First-principles data

With r2SCAN+rVV10, we obtain for a vanadium-on-Cr substitution in Cu2CoCrO4 (space group No. 12) (1 in 4) (remark: doubtful) an energy of substitution of 1.14 eV.
Calculations on Cd_Mg in Mg2AuAg (space group No. 123) (1 in 16) with r2SCAN-L (remark: doubtful: it includes the strain energy of another functional's geometry) yield an energy of substitution of 0.46 eV.
With DFT-PBEsol, we obtain for Sc substituting for Ta in MgTa2O6 (space group P42/mnm) (1 in 8) an energy of substitution of 3.55 eV.
With DFT-HSE06, we obtain for Al_Ga (site 1 of 3) in Y2Cu3InGa4 (space group No. 21) (1 in 12) an energy of substitution of -0.03 eV.
With DFT-r2SCAN, we obtain for Na substituting for Hf in Hf2TiInC (space group P2/m) (1 in 12) an energy of substitution of 1.69 eV.
Calculations on Hg_Ga (6-fold site) in KGa3 (space group No. 22) (1 in 18) with PET-OMAD-S (machine-learned potential) yield an energy of substitution of 0.05 eV.
With optB88-vdW, we obtain for Ga_Pb (site 2 of 3) in ordered PbSe0.25Te0.75 (space group No. 47) (1 in 16) (remark: doubtful) an energy of substitution of 0.81 eV.
Calculations on Al substituting for Sn in SnWO5 (space group C2) (1 in 4) with optB86b-vdW (remark: doubtful: it includes the strain energy of another functional's geometry) yield an energy of substitution of -1.50 eV.
With PET-OMat-S (machine-learned potential), we obtain for Ta_Hf (site 1 of 3) in ordered Hf0.6Ti0.4Se1.8Te0.2 (space group No. 156) (1 in 9) (remark: doubtful: it includes the strain energy of another functional's geometry) an energy of substitution of 1.85 eV.
Calculations on Br_Se in ordered Hg0.5Zn0.5Se (space group No. 115) (1 in 16) with DFT-HSE06 (remark: doubtful: it includes the strain energy of another functional's geometry) yield an energy of substitution of 0.77 eV.
Calculations on Se_N (site 2 of 2) in orthorhombic BeSiN2 (1 in 32) with r2SCAN+D3(BJ) (remark: doubtful: it includes the strain energy of another functional's geometry) yield an energy of substitution of 7.41 eV.
Calculations on Sr_Y in pyrochlore Y2Mo2O7 (1 in 8) with r2SCAN+D3(BJ)-ATM (remark: doubtful: it includes the strain energy of another functional's geometry) yield an energy of substitution of 1.50 eV.